Computed values

InAlO3 in Cm, ε_biax = -1% in the (001) plane by LDA → total energy per atom referenced to zero strain 1.545 meV atom⁻¹, mean in-plane normal stress in the tension-positive convention -1.900 GPa
Cu2NiO3 in P4_2/mmc, uniaxial strain ε = +1.2% along [110] by PET-MAD-S 1.6 (machine-learned potential) → total energy per atom referenced to zero strain 0.249 meV atom⁻¹, axial stress under uniaxial loading (tensile positive) 0.615 GPa
ordered Ga0.75In0.125Al0.125N in P-42m, ε_biax = -1% in the (001) plane by GGA-PBEsol → total energy per atom referenced to zero strain 1.884 meV atom⁻¹, mean in-plane normal stress in the tension-positive convention -2.460 GPa
Mn2As in P4/nmm, uniaxial strain ε = -1.2% along [110] by MACE-MPA-0 (machine-learned potential) → total energy per atom referenced to zero strain 1.086 meV atom⁻¹, axial stress under uniaxial loading (tensile positive) -2.063 GPa
ordered Hf0.5Zr0.25Ti0.25O2 in P2, ε_biax = -2% in the (001) plane by GGA-PBEsol (remark: doubtful) → total energy per atom referenced to zero strain 9.332 meV atom⁻¹
PtSnS in P2_13, shear strain of +3.38% between the [110] and [001] directions by CHGNet 0.3.0 (machine-learned potential) → total energy per atom referenced to zero strain -0.725 meV atom⁻¹, shear stress σs -0.014 GPa
ordered SnS0.5Se1.5 in Pm, uniaxial strain ε = +0.8% along [001] by PET-OMAD-S+D3(BJ) (machine-learned potential) → total energy per atom referenced to zero strain 0.351 meV atom⁻¹, axial stress under uniaxial loading (tensile positive) 0.639 GPa
rhombohedral Sb, ε_biax = +1.2% in the (0001) plane by PBE+D3 → total energy per atom referenced to zero strain 2.792 meV atom⁻¹, mean in-plane normal stress in the tension-positive convention 1.163 GPa
W4S3Se2Te3 in Pm, +1.5% biaxial strain in the (001) plane by rev-vdW-DF2 → total energy per atom referenced to zero strain 6.187 meV atom⁻¹, mean in-plane normal stress in the tension-positive convention 2.881 GPa
Cs2LiBiBr6 in Fm-3m, uniaxial strain ε = +0.5% along [111] by MACE-MPA-0 (machine-learned potential) → total energy per atom referenced to zero strain 0.060 meV atom⁻¹, axial stress under uniaxial loading (tensile positive) 0.104 GPa
Ti3Fe5 in Im-3m, ε_biax = -2% in the (001) plane by EAM (force field) → total energy per atom referenced to zero strain 5.132 meV atom⁻¹, mean in-plane normal stress in the tension-positive convention -2.998 GPa
ordered Zr0.5Ti0.5O2 in Pmn2_1, ε_biax = -1% in the (001) plane by GGA-PBEsol → total energy per atom referenced to zero strain 1.207 meV atom⁻¹, mean in-plane normal stress in the tension-positive convention -0.976 GPa